Computed values

1. F6LiV (R3): r²SCAN+U+rVV10 formation enthalpy -2.9 eV atom⁻¹
2. KCu3Ni3Ga(P2O7)4 (P2): r²SCAN+U formation enthalpy -2.1 eV atom⁻¹
3. Al2GeMgP4 (Pc): r²SCAN formation enthalpy -0.6 eV atom⁻¹
4. GeO4Ra2 (Pnma): r²SCAN formation enthalpy -2.6 eV atom⁻¹
5. Cl6GaTl (P2_12_12): r²SCAN+rVV10 formation enthalpy -1.1 eV atom⁻¹
6. Li5AlH2F6 (P4332): r²SCAN formation enthalpy -2.6 eV atom⁻¹
7. C31Si33 (Pm): r²SCAN formation enthalpy -0.2 eV atom⁻¹
8. InK2Pt2 (P-3m1): r²SCAN+rVV10 formation enthalpy -0.3 eV atom⁻¹
9. CaFe5O9 (P21/c): r²SCAN+U formation enthalpy -1.8 eV atom⁻¹
10. CdF6Ni (R-3): r²SCAN+rVV10 formation enthalpy -2.1 eV atom⁻¹
11. GeRu2Ti (Fm-3m): r²SCAN formation enthalpy -0.8 eV atom⁻¹
12. AlInO3 (P6_3/mmc): HSE06 formation enthalpy -2.4 eV atom⁻¹
13. AgTaO3 (C2/m): r²SCAN formation enthalpy -2.2 eV atom⁻¹
14. Nb4O11 (P1): r²SCAN formation enthalpy -2.6 eV atom⁻¹
15. Pb2Pt5Sc (I4/mmm): r²SCAN formation enthalpy -0.6 eV atom⁻¹
16. Ti3Au2C2 (P63mc): r²SCAN formation enthalpy -0.8 eV atom⁻¹
17. half-Heusler CdLiP (F-43m): r²SCAN+rVV10 formation enthalpy -0.6 eV atom⁻¹
18. Tl2OsO5 (P21/c): r²SCAN formation enthalpy -1.0 eV atom⁻¹
19. Ba2FeS4 (Pnma): HSE06+D3 formation enthalpy -1.6 eV atom⁻¹
20. As3CdCsIn2 (P4_2/mmc): r²SCAN formation enthalpy -0.5 eV atom⁻¹
21. BiSc6Se4 (Cmcm): r²SCAN formation enthalpy -1.5 eV atom⁻¹
22. GeO4Ti (Cmmm): r²SCAN formation enthalpy -2.6 eV atom⁻¹
23. Ba2CaO6Ru (Fm-3m): r²SCAN formation enthalpy -2.4 eV atom⁻¹
24. Al4Cu3GdO12 (Im-3): r²SCAN+U formation enthalpy -2.4 eV atom⁻¹
25. Ba7Bi2Ru (Cmc2_1): r²SCAN+rVV10 formation enthalpy -0.5 eV atom⁻¹
26. Be7HgTe8 (P1): r²SCAN formation enthalpy -0.4 eV atom⁻¹
27. V3W13SnAs (P4mm): r²SCAN formation enthalpy 0.0 eV atom⁻¹
28. MgMn3Mo4O16 (Cm): r²SCAN+U formation enthalpy -2.1 eV atom⁻¹
29. B2MgO5Sr (P1): r²SCAN formation enthalpy -2.9 eV atom⁻¹
30. Ag2HgSiTeSe3 (Cm): r²SCAN+rVV10 formation enthalpy -0.2 eV atom⁻¹
31. HgLi4O6Te (C2): r²SCAN formation enthalpy -1.6 eV atom⁻¹
32. Bi2MoO6 (C2): r²SCAN+D4 formation enthalpy -1.7 eV atom⁻¹